the W-Nb compound W$_{3}$Nb in Ama2 was studied in r²SCAN, where its E$_{f}$ equals 0.09 eV per atom.